Compound	Space group	Case	Functional	Result
Pt2PdAl	Fmmm, no. 69	neutral platinum monovacancy (12-fold site), 32-atom host supercell	r2SCAN meta-GGA	mean radial displacement of the defect's first coordination shell (positive outward) -0.030 Å; largest host-atom relaxation distance 0.061 Å
HfSnS2Te2	P3m1, no. 156	neutral tellurium-on-tin antisite (next to 6 Te), 36-atom host supercell	rVV10	near-Fermi-level density of states (DOS, window half-width ≈ 0.4 eV) 0.319 states/eV per atom